Calculated properties

Task: estimate the optB88-vdW result for TiCuPt [P63/mmc] (remark: doubtful: it includes the strain energy of another functional's geometry).
Answer: enthalpy of formation -0.59 eV per atom